DFT results

With GGA-PBEsol, we obtain for LiZnP in F4̄3m, No. 216 a mean electron mass of 0.31 electron masses.

Calculations on ZrSSe in P3m1, No. 156 ([112̄0] axis strained by +2.4%, remaining dimensions unchanged) with GFN1-xTB (tight binding) (remark: doubtful: it relaxed to a cell whose proportions differ from the given one's by over 8%) yield a lowest optical phonon at the zone centre (negative if imaginary) of 112.3 cm⁻¹.

With GGA-PBEsol, we obtain for B2 ScPt in Pm3̄m, No. 221 (remark: without LO-TO splitting) a top optical phonon of 169 cm⁻¹.

Calculations on MgIr₂Si in Fm3̄m, No. 225 with PET-OMat-S (machine-learned potential) yield a volume of 13.7 Å³ per atom.

With HSE06@PBE, we obtain for GaAlN₂ in P3m1, No. 156 a calculated band gap of 3.88 eV.

With MACE-MPA-0 (machine-learned potential), we obtain for NbSi₃C₂Ge₂ in P3m1, No. 156 an energy of formation of 0.06 eV per atom.

Calculations on SnGeTe₂ in Cm, No. 8 ((001) in-plane biaxial strain of +1.5%) with PBE0 yield a calculated smallest direct gap of 1.144 eV.

With AM05, we obtain for Al₃PSb₂ in P3m1, No. 156 (remark: doubtful: it includes the strain energy of another functional's geometry) an energy of formation of -0.17 eV per atom.

With HSE06 hybrid DFT, we obtain for alpha-NaS in P-62m a calculated smallest direct gap of 2.899 eV.

Calculations on LuIn2AlO6 in R3 with B3LYP yield a calculated band gap of 4.60 eV.

Calculations on a 2D form of SnGeTe₄ with GGA-PBE yield a work function of 4.90 eV.

Calculations on LiOsO₃ in R3̄c, No. 167 ((0001) in-plane biaxial strain of -1.5%) with GGA-PBE yield a density of states within about 0.2 eV of the Fermi level of 0.566 states/eV per atom, an energy relative to the unstrained cell of 4.434 meV/atom and a mean in-plane stress, positive in tension of -4.399 GPa.

Calculations on NdLaCo₁₀ in Pmmm, No. 47 ((100) in-plane biaxial strain of -1.5%) with GGA-PBE yield a volume of 14.0 Å³ per atom.

With r2SCAN+rVV10, we obtain for ErTlTe₂ in R3̄m, No. 166 a largest spin moment on one atom of 2.838 μB.

With GGA-PBE, we obtain for AgInS₂ in R3̄m, No. 166 an energy of formation of -0.34 eV per atom.

Calculations on Ga₂NSb in P3m1, No. 156 with GGA-PBEsol yield a density of states within about 0.2 eV of the Fermi level of 0.388 states/eV per atom.

With DFT-LDA, we obtain for SnHfSiO₆ in P2, No. 3 (at p = 4.5 GPa) a calculated smallest direct gap of 3.417 eV.

With revPBE, we obtain for Ce₂InO₂ in I4/mmm, No. 139 a density of states within about 0.2 eV of the Fermi level of 1.446 states/eV per atom.

With GGA-PBEsol, we obtain for Na₂ZnSnO₄ in C222₁, No. 20 a mean electron mass of 0.32 electron masses.

With rev-vdW-DF2, we obtain for W₄SSe₆Te in Cm, No. 8 ((100) in-plane biaxial strain of -0.75%) a hole mass (harmonic mean over directions) of 1.062 m_e, an energy relative to the unstrained cell of 1.695 meV/atom and a mean in-plane stress, positive in tension of -1.678 GPa.

Calculations on SrPbNb₂O₆ in P4/mmm, No. 123 with GGA-PBE (remark: without LO-TO splitting) yield a top optical phonon of 604 cm⁻¹.

With GGA-PBE, we obtain for MoW in P4/mmm, No. 123 a density of states within about 0.2 eV of the Fermi level of 0.775 states/eV per atom and a mean Fermi velocity of 6.919 10⁵ m/s.

With rVV10, we obtain for CoTi in P-3m1 (on the lattice of CoAl) a density of states within about 0.2 eV of the Fermi level of 1.311 states/eV per atom, a spin polarisation near the Fermi level of -43.44 % and a largest spin moment on one atom of 1.740 μB.

Calculations on Zr₂SnSiO₈ in I4̄m2, No. 119 ((001) in-plane biaxial strain of -1%) with GGA-PBEsol yield a mean electron mass of 0.73 electron masses.